Computed values

compound, symmetry, system, functional, remark, result
RbAgBr3, #87, "+3% [100] uniaxial strain, lateral dimensions fixed", PET-MAD-S 1.6 (machine-learned potential), -, energy difference ΔE with respect to the unstrained lattice 1.366 meV atom⁻¹; longitudinal stress in uniaxial tension (+) or compression (−) 0.515 GPa
In2Ga2Te3S, Cm, -, DFT-LDA, "doubtful: the cells may differ in a second way, such as a distortion that only some of them made, so their differences needn't come from the stated change", theoretical E_gap 0.17 eV
Mg2Zn2Se3Te, #156, -, DFT (PBEsol), -, volume 25.7 A^3/atom
GaAlPSb, #26, -, DFT (PBEsol), -, lowest q = 0 optical phonon frequency ν_opt (minus sign if imaginary) 49.77 cm⁻¹